Task: estimate the HISS result for nitrogen substituting for oxygen near the interface of amorphous HfO2 on amorphous In3GaZn2O8 (0.5 Å deep in the a-In3GaZn2O8 layer measured from interface 1, bonded to 1 Ga, 1 Hf and 1 Zn) (remark: one site in one model; the glass itself may hold the carrier; includes a wider rearrangement of the stack; the same calculation in HSE06 missed its lab check).
Answer: 0/-1 trap level above the valence band edge of amorphous In3GaZn2O8 2.61 eV